- ZrTi3Ge4Si4 (space group C222): r2SCAN+rVV10+SOC (remark: doubtful: it includes the strain energy of another functional's geometry) ΔE_mix vs. F222 TiGeSi and F222 ZrGeSi 16.91 meV per atom